Computed values

PbSnScLiO6 (space group R3, rhombohedral) | r²SCAN | ρ: 6.519 g/cm3 | ⟨dNN⟩: 2.058 Å | length of lattice vector a: 5.376 Å | c: 14.46 Å | average distance between Pb and its 6 nearest neighbours: 2.190 Å | average distance between Sn and its 6 nearest neighbours: 2.082 Å
AlMoNb2 (space group Ama2, orthorhombic) | r²SCAN | ρ: 7.719 g/cm3 | ⟨dNN⟩: 2.616 Å | length of lattice vector a: 5.105 Å | unit-cell parameter b: 7.195 Å | c: 7.233 Å | Nb-site bond length averaged over the 14 nearest neighbours: 2.967 Å
Cd3Ge3S2Se2Te2 (space group Cm) | GGA-PBEsol | ρ: 6.309 g/cm3 | ⟨dNN⟩: 2.685 Å | length of lattice vector a: 20.71 Å | unit-cell parameter b: 4.002 Å | c: 6.946 Å | β (conventional cell): 109.3 degrees
SnGaV4C2 (space group P-6m2, hexagonal) | r²SCAN | ρ: 6.888 g/cm3 | ⟨dNN⟩: 2.215 Å | length of lattice vector a: 3.004 Å | c: 12.84 Å | Sn-site bond length averaged over the 12 nearest neighbours: 2.920 Å